Relaxed structures from a DFT study of B on Si's site at the Si core of the 90° Shockley partial in SiC (F-43m)

They can include metastable forms and reference structures, such as a clean host or a free molecule. Learned potentials proposed many of the starting structures, and made any amorphous part.

The host after the guest has left (288 C and 288 Si atoms), relaxed in r2SCAN:
576
Lattice="15.0888 -15.1411 0.0158 16.9147 15.1411 -0.0209 0 0 12.3218" pbc="T T T"
C 15.7 -12.924 0.026
Si 17.446 -12.276 0.035
C 12.053 -10.418 0.017
C 17.388 -10.39 0.018
Si 13.835 -9.78 0.016
Si 19.138 -9.727 0.01
C 8.446 -7.877 0.022
C 13.825 -7.886 0.007
Si 22.702 -4.784 0.016
Si 6.666 -4.62 0.024
C 22.755 -2.898 0.018
C 27.848 -2.919 0.009
C 6.668 -2.65 0.032
Si 2.886 -2.182 0.033
Si 0.802 0.325 0.023
C 27.264 2.157 0.011
C 5.813 2.356 0.036
Si 29.04 2.828 0.003
C 18.151 4.74 -0.005
C 23.547 4.688 0.031
Si 25.351 5.334 0.009
Si 14.609 5.357 -0.009
Si 19.951 5.368 0.003
C 9.34 7.241 -0.011
C 14.628 7.241 -0.001
C 19.979 7.274 0.004
Si 11.103 7.847 0.011
Si 16.397 7.883 -0.002
Si 21.776 7.919 0.012
C 11.084 9.711 0.042
C 16.367 9.773 -0.002
C 21.776 9.843 0.007
Si 12.829 10.352 0.003
Si 18.135 10.414 0
C 18.04 12.303 -0.002
Si 14.473 12.906 -0.011
C 2.602 -0.297 0.067
Si 23.54 2.761 0.065
Si 24.525 -2.324 0.168
Si 6.012 0.511 0.253
C 25.056 -0.5 0.608
C 26.589 -0.495 1.321
Si 8.212 0.495 1.258
C 16.491 -7.881 1.546
C 21.772 -7.87 1.535
Si 12.933 -7.259 1.547
Si 23.545 -7.292 1.542
Si 18.26 -7.243 1.544
C 12.975 -5.359 1.539
C 18.294 -5.363 1.536
Si 9.395 -4.689 1.524
Si 14.778 -4.732 1.536
Si 20.068 -4.748 1.538
C 20.152 -2.864 1.53
C 9.473 -2.794 1.488
C 14.885 -2.841 1.53
Si 21.926 -2.269 1.547
Si 11.339 -2.183 1.511
Si 16.698 -2.205 1.525
C 22.171 -0.378 1.483
C 11.611 -0.303 1.487
C 16.927 -0.318 1.509
Si 13.419 0.322 1.506
Si 18.754 0.314 1.487
Si 30.168 0.31 1.524
C 13.609 2.206 1.515
C 18.952 2.203 1.518
C 8.398 2.338 1.479
Si 15.398 2.842 1.521
Si 20.788 2.81 1.528
Si 10.16 2.89 1.5
C 15.48 4.729 1.53
C 20.843 4.716 1.541
C 26.242 4.667 1.544
C 10.204 4.758 1.517
Si 6.684 5.418 1.511
Si 11.97 5.358 1.529
Si 17.265 5.368 1.533
C 11.983 7.227 1.546
C 17.29 7.26 1.538
Si 13.742 7.863 1.541
Si 19.073 7.898 1.542
C 13.714 9.742 1.546
C 19.051 9.794 1.541
Si 15.464 10.392 1.538
Si 20.834 10.448 1.544
C 15.372 12.278 1.53
Si 17.111 12.931 1.536
C 16.881 14.823 1.54
C 13.046 -12.937 1.558
Si 14.806 -12.295 1.566
C 14.735 -10.406 1.558
C 20.01 -10.33 1.553
Si 11.131 -9.808 1.558
Si 16.501 -9.767 1.558
C 11.134 -7.894 1.551
Si 7.549 -7.222 1.563
C 23.544 -5.444 1.552
C 7.567 -5.284 1.559
Si 25.294 -4.841 1.62
C 3.841 -2.8 1.569
Si 26.967 -2.331 1.556
Si 5.625 -2.094 1.594
Si 3.409 0.351 1.626
C 3.23 2.242 1.568
Si 26.266 2.728 1.557
Si 4.937 2.954 1.563
Si 22.652 5.337 1.568
C 22.671 7.264 1.554
C 25.266 -2.997 1.712
C 5.19 -0.24 1.726
C 24.38 2.11 1.657
Si 23.919 0.234 1.868
C 8.979 -0.275 2.877
Si 8.59 -2.12 3.017
C 19.543 -0.332 3.044
C 29.276 -0.338 3.025
Si 10.768 0.344 3.017
Si 21.337 0.272 3.011
Si 27.4 0.263 2.97
C 10.982 2.224 3.039
Si 7.546 2.971 3.031
C 7.564 4.817 3.047
C 15.699 -12.925 3.112
Si 17.444 -12.277 3.122
C 12.049 -10.426 3.096
C 17.385 -10.394 3.104
Si 13.832 -9.785 3.096
Si 19.136 -9.74 3.101
C 8.444 -7.882 3.1
C 13.826 -7.891 3.087
C 19.126 -7.873 3.089
Si 15.609 -7.256 3.085
Si 20.892 -7.265 3.079
Si 10.244 -7.242 3.091
C 15.651 -5.367 3.075
C 20.905 -5.409 3.079
C 10.273 -5.324 3.081
Si 22.672 -4.843 3.085
Si 12.091 -4.714 3.079
Si 17.435 -4.732 3.075
Si 6.654 -4.63 3.102
C 22.679 -3.017 3.083
C 27.85 -2.907 3.104
C 12.178 -2.814 3.076
C 17.539 -2.846 3.066
C 6.645 -2.66 3.108
Si 2.866 -2.189 3.109
Si 14.023 -2.2 3.069
Si 19.328 -2.22 3.067
C 2.577 -0.303 3.147
C 14.242 -0.314 3.06
Si 0.796 0.324 3.106
Si 16.073 0.322 3.054
C 16.264 2.209 3.057
C 21.652 2.16 3.091
C 27.239 2.162 3.071
C 5.79 2.376 3.1
Si 12.76 2.843 3.055
Si 18.072 2.841 3.06
Si 29.029 2.816 3.071
C 12.832 4.724 3.069
C 18.15 4.735 3.071
C 23.543 4.685 3.13
Si 25.35 5.33 3.09
Si 9.335 5.388 3.058
Si 14.606 5.356 3.071
Si 19.95 5.361 3.08
C 9.337 7.245 3.071
C 14.625 7.239 3.079
C 19.976 7.268 3.081
Si 11.106 7.84 3.093
Si 16.393 7.88 3.078
Si 21.771 7.911 3.09
C 11.092 9.694 3.123
C 16.362 9.768 3.078
C 21.766 9.835 3.085
Si 12.828 10.354 3.092
Si 18.127 10.408 3.079
C 18.027 12.295 3.076
Si 14.466 12.914 3.063
Si 23.528 2.76 3.185
Si 24.36 -2.348 3.264
Si 5.941 0.525 3.275
C 23.845 -0.512 3.729
Si 8.059 0.51 4.276
C 22.304 -0.499 4.398
C 13.031 -12.942 4.636
Si 14.8 -12.301 4.648
C 14.73 -10.411 4.64
C 20.019 -10.351 4.648
Si 11.149 -9.787 4.637
Si 16.498 -9.771 4.641
C 11.145 -7.883 4.628
C 16.488 -7.886 4.629
C 21.774 -7.872 4.62
Si 12.939 -7.255 4.624
Si 23.546 -7.285 4.629
Si 7.544 -7.23 4.641
Si 18.257 -7.248 4.627
C 12.981 -5.359 4.612
C 18.29 -5.37 4.618
C 23.546 -5.429 4.637
C 7.552 -5.298 4.639
Si 20.063 -4.761 4.616
Si 9.37 -4.669 4.621
Si 14.782 -4.732 4.612
C 20.139 -2.888 4.611
C 3.808 -2.827 4.642
C 14.892 -2.843 4.601
C 9.403 -2.738 4.611
Si 21.909 -2.326 4.604
Si 26.962 -2.274 4.634
Si 11.293 -2.159 4.622
Si 16.7 -2.204 4.603
C 26.734 -0.382 4.555
C 11.528 -0.272 4.626
C 16.922 -0.317 4.59
Si 13.402 0.335 4.605
Si 18.732 0.318 4.585
Si 30.145 0.307 4.59
C 13.618 2.216 4.595
C 18.938 2.207 4.604
C 8.414 2.32 4.553
Si 15.407 2.844 4.599
Si 20.768 2.823 4.615
Si 26.335 2.806 4.643
Si 10.175 2.896 4.581
C 15.484 4.732 4.609
C 20.834 4.723 4.624
C 26.277 4.711 4.627
C 10.205 4.762 4.596
Si 6.688 5.411 4.6
Si 11.975 5.364 4.613
Si 17.267 5.365 4.612
C 11.984 7.23 4.63
C 17.287 7.255 4.617
C 22.664 7.263 4.634
Si 13.745 7.863 4.621
Si 19.069 7.888 4.622
C 13.717 9.738 4.626
C 19.039 9.782 4.62
Si 15.464 10.394 4.618
Si 20.817 10.426 4.624
C 15.371 12.284 4.61
Si 17.111 12.932 4.617
C 16.875 14.823 4.618
Si 25.303 -4.829 4.678
C 25.28 -2.976 4.737
Si 5.575 -2.139 4.655
Si 3.397 0.34 4.693
C 24.553 2.143 4.743
C 3.239 2.235 4.652
Si 4.959 2.923 4.655
Si 22.644 5.344 4.65
C 5.14 -0.279 4.752
Si 24.987 0.259 4.955
C 7.812 -0.287 5.975
Si 21.51 0.264 6.04
C 10.28 -5.333 6.146
Si 12.098 -4.721 6.147
C 12.203 -2.829 6.128
C 17.544 -2.841 6.144
Si 14.039 -2.2 6.135
Si 19.34 -2.216 6.14
Si 8.325 -2.141 6.094
C 14.286 -0.316 6.118
C 19.63 -0.333 6.086
C 29.358 -0.341 6.145
Si 16.085 0.324 6.123
Si 27.564 0.262 6.091
C 16.269 2.212 6.14
C 21.684 2.162 6.132
C 11.061 2.344 6.131
Si 18.071 2.845 6.143
Si 7.577 2.94 6.111
Si 12.814 2.895 6.139
C 7.571 4.795 6.129
Si 9.339 5.386 6.138
C 15.704 -12.926 6.192
Si 17.452 -12.282 6.201
C 12.053 -10.421 6.178
C 17.39 -10.395 6.184
Si 13.834 -9.782 6.178
Si 19.142 -9.739 6.18
C 8.444 -7.879 6.182
C 13.827 -7.889 6.166
C 19.135 -7.865 6.169
Si 15.609 -7.254 6.166
Si 10.245 -7.246 6.165
Si 20.904 -7.248 6.161
C 15.652 -5.365 6.154
C 20.928 -5.376 6.161
Si 22.702 -4.785 6.176
Si 6.605 -4.692 6.182
Si 17.436 -4.729 6.154
C 22.755 -2.899 6.179
C 27.848 -2.919 6.171
C 6.53 -2.801 6.185
Si 2.88 -2.19 6.197
C 2.616 -0.304 6.245
Si 0.808 0.323 6.197
Si 6.045 0.365 6.236
Si 10.904 0.497 6.25
C 27.263 2.157 6.174
C 5.865 2.26 6.174
Si 23.539 2.76 6.226
Si 29.04 2.826 6.166
C 18.148 4.736 6.154
C 23.545 4.686 6.191
C 12.861 4.761 6.152
Si 25.349 5.333 6.17
Si 14.624 5.376 6.153
Si 19.946 5.359 6.163
C 9.338 7.241 6.15
C 14.635 7.254 6.161
C 19.966 7.257 6.165
Si 11.104 7.849 6.173
Si 16.4 7.889 6.159
Si 21.756 7.892 6.172
C 11.084 9.712 6.203
C 16.366 9.776 6.159
C 21.735 9.794 6.166
Si 12.83 10.353 6.165
Si 18.131 10.412 6.161
C 18.035 12.301 6.161
Si 14.474 12.906 6.153
Si 24.525 -2.325 6.329
C 25.054 -0.501 6.769
Si 8.819 0.51 7.316
C 26.587 -0.496 7.483
C 9.427 -2.738 7.597
C 22.168 -0.377 7.643
Si 18.761 0.316 7.642
C 8.444 2.322 7.629
C 13.05 -12.938 7.72
Si 14.811 -12.296 7.729
C 14.736 -10.407 7.72
C 20.029 -10.37 7.709
Si 11.131 -9.809 7.717
Si 16.502 -9.769 7.72
C 11.135 -7.897 7.705
C 16.491 -7.882 7.707
C 21.773 -7.878 7.696
Si 12.935 -7.262 7.703
Si 23.545 -7.293 7.704
Si 7.548 -7.227 7.726
Si 18.259 -7.243 7.705
C 12.979 -5.364 7.688
C 18.293 -5.362 7.697
C 23.544 -5.445 7.714
C 7.559 -5.293 7.715
Si 9.38 -4.667 7.664
Si 14.78 -4.732 7.691
Si 20.068 -4.747 7.699
C 20.151 -2.863 7.69
C 3.838 -2.805 7.737
C 14.894 -2.84 7.677
Si 21.926 -2.269 7.707
Si 26.967 -2.331 7.718
Si 11.355 -2.16 7.653
Si 16.704 -2.201 7.679
C 11.771 -0.306 7.683
C 16.941 -0.315 7.658
Si 13.511 0.325 7.678
Si 30.176 0.311 7.691
C 3.262 2.232 7.725
C 13.642 2.217 7.678
C 18.955 2.204 7.678
Si 26.264 2.728 7.718
Si 20.79 2.81 7.689
Si 4.987 2.897 7.713
Si 10.196 2.945 7.669
Si 15.42 2.85 7.685
C 15.492 4.737 7.692
C 20.843 4.715 7.702
C 26.241 4.667 7.705
C 10.216 4.794 7.688
Si 22.652 5.334 7.73
Si 6.692 5.406 7.671
Si 11.986 5.379 7.693
Si 17.272 5.371 7.695
C 11.989 7.242 7.71
C 17.292 7.263 7.7
C 22.669 7.259 7.715
Si 13.749 7.872 7.703
Si 19.073 7.897 7.703
C 13.718 9.749 7.709
C 19.048 9.794 7.704
Si 15.468 10.396 7.701
Si 20.83 10.439 7.707
C 15.378 12.282 7.695
Si 17.119 12.933 7.703
C 16.895 14.823 7.712
Si 25.294 -4.84 7.782
Si 5.628 -2.138 7.76
Si 3.499 0.35 7.776
C 24.379 2.11 7.818
C 25.265 -2.997 7.874
C 5.369 -0.25 7.856
Si 23.917 0.235 8.029
C 9.126 -0.271 9.015
Si 27.4 0.264 9.131
Si 19.143 -9.749 9.249
C 13.825 -7.89 9.245
C 19.129 -7.878 9.242
Si 15.608 -7.255 9.244
Si 20.893 -7.266 9.236
Si 10.246 -7.243 9.24
C 15.65 -5.365 9.234
C 20.904 -5.409 9.238
C 10.279 -5.327 9.214
Si 22.671 -4.843 9.246
Si 12.1 -4.722 9.223
Si 17.433 -4.729 9.234
C 22.677 -3.016 9.244
C 12.206 -2.831 9.204
C 17.538 -2.842 9.226
Si 14.049 -2.198 9.216
Si 19.327 -2.217 9.227
Si 8.635 -2.105 9.174
C 14.328 -0.315 9.222
C 19.542 -0.329 9.206
C 29.276 -0.337 9.185
Si 10.903 0.334 9.184
Si 16.116 0.323 9.217
Si 21.337 0.273 9.173
C 11.01 2.232 9.199
C 16.281 2.213 9.223
C 27.239 2.163 9.231
Si 18.081 2.846 9.224
Si 29.029 2.817 9.231
Si 12.784 2.85 9.216
Si 7.577 2.952 9.184
C 12.843 4.732 9.23
C 18.156 4.74 9.233
C 7.574 4.807 9.203
Si 9.339 5.398 9.225
Si 14.615 5.362 9.232
Si 19.955 5.366 9.242
C 14.631 7.245 9.24
C 9.338 7.252 9.236
C 19.981 7.273 9.243
Si 16.399 7.886 9.24
C 16.369 9.775 9.241
C 21.776 9.843 9.246
Si 18.136 10.415 9.244
C 18.045 12.305 9.244
Si 14.468 12.916 9.225
C 15.714 -12.925 9.269
Si 17.461 -12.282 9.277
C 12.049 -10.426 9.256
C 17.391 -10.398 9.26
Si 13.832 -9.784 9.255
C 8.445 -7.88 9.263
Si 6.668 -4.623 9.266
C 27.851 -2.905 9.265
C 6.674 -2.656 9.274
Si 2.894 -2.186 9.28
C 2.659 -0.297 9.306
Si 0.838 0.327 9.265
C 21.653 2.162 9.253
C 5.835 2.336 9.275
Si 23.528 2.761 9.347
C 23.543 4.687 9.292
Si 25.35 5.331 9.253
Si 11.108 7.844 9.256
Si 21.777 7.917 9.251
C 11.093 9.697 9.286
Si 12.83 10.356 9.254
Si 24.359 -2.347 9.425
Si 6.081 0.493 9.485
C 23.843 -0.511 9.89
Si 8.268 0.499 10.469
C 22.302 -0.498 10.56
C 9.49 -2.795 10.724
Si 11.361 -2.186 10.747
C 26.732 -0.381 10.714
C 11.68 -0.309 10.735
Si 30.151 0.308 10.744
C 8.416 2.341 10.719
Si 10.174 2.895 10.74
C 13.034 -12.94 10.794
Si 14.804 -12.299 10.804
C 14.731 -10.409 10.798
C 20.02 -10.343 10.796
Si 11.149 -9.785 10.795
Si 16.499 -9.77 10.797
C 11.145 -7.881 10.784
C 16.487 -7.884 10.787
C 21.775 -7.869 10.776
Si 12.939 -7.254 10.783
Si 23.546 -7.281 10.792
Si 7.55 -7.22 10.806
Si 18.256 -7.247 10.781
C 12.981 -5.36 10.77
C 18.288 -5.369 10.777
C 23.546 -5.427 10.799
C 7.573 -5.282 10.801
Si 20.061 -4.76 10.776
Si 25.303 -4.827 10.84
Si 9.401 -4.69 10.762
Si 14.781 -4.731 10.773
C 20.136 -2.887 10.772
C 3.855 -2.798 10.814
C 14.893 -2.842 10.764
Si 21.908 -2.325 10.766
Si 26.962 -2.273 10.795
Si 16.702 -2.201 10.767
Si 5.644 -2.094 10.84
C 16.935 -0.315 10.766
Si 13.47 0.322 10.75
Si 18.738 0.32 10.754
C 3.249 2.24 10.811
C 13.625 2.209 10.758
C 18.942 2.21 10.77
Si 15.411 2.845 10.763
Si 20.77 2.826 10.778
Si 26.335 2.807 10.803
Si 4.962 2.936 10.806
C 15.487 4.733 10.772
C 20.838 4.729 10.787
C 26.277 4.712 10.788
C 10.21 4.761 10.758
Si 6.691 5.415 10.751
Si 11.976 5.361 10.773
Si 17.271 5.369 10.775
Si 22.646 5.35 10.813
C 11.986 7.229 10.791
C 17.294 7.261 10.779
C 22.67 7.273 10.796
Si 13.746 7.863 10.782
Si 19.078 7.9 10.783
C 13.72 9.739 10.787
C 19.057 9.797 10.783
Si 15.466 10.396 10.779
Si 20.842 10.451 10.788
C 15.375 12.286 10.77
Si 17.117 12.934 10.777
C 16.887 14.825 10.765
C 25.28 -2.975 10.898
Si 3.456 0.353 10.875
C 24.553 2.143 10.904
C 5.249 -0.236 10.984
Si 24.986 0.259 11.116
C 9.022 -0.263 12.089
Si 10.815 0.339 12.235
Si 21.51 0.264 12.204
Si 27.565 0.263 12.248
C 19.133 -7.857 12.324
Si 15.609 -7.253 12.327
Si 10.249 -7.249 12.327
Si 20.904 -7.245 12.318
C 15.649 -5.363 12.318
C 20.928 -5.374 12.32
C 10.287 -5.343 12.31
Si 12.102 -4.726 12.312
Si 17.435 -4.73 12.316
C 12.21 -2.835 12.299
C 17.541 -2.841 12.309
Si 14.041 -2.204 12.304
Si 19.338 -2.216 12.304
Si 8.619 -2.116 12.254
C 14.279 -0.319 12.301
C 19.631 -0.333 12.254
C 29.359 -0.341 12.298
Si 16.081 0.322 12.299
C 10.988 2.224 12.279
C 16.265 2.211 12.306
C 21.685 2.163 12.295
Si 12.765 2.842 12.295
Si 18.071 2.847 12.307
Si 7.556 2.969 12.272
C 12.836 4.723 12.31
C 7.567 4.816 12.286
Si 9.339 5.385 12.298
